Calculated properties

Q: What does r2SCAN+rVV10 with HSE06 band edges give for Hf₂N₂S(011̄1) grown on CsGeI₃(112̄0)?
A: The barrier height for holes going from Hf₂N₂S to CsGeI₃ is 0.0256 eV and the barrier height for electrons going from CsGeI₃ to Hf₂N₂S is 0.707 eV.